Calculated properties

At the DFT (PBEsol) level, the point defect Nᵢ in Rh₂Si (Pnma) (remark: not checked against measurements) shows a formation energy relative to that of N's most stable site (extreme Si-rich limit, where a native defect costs no energy) of 0.48 eV.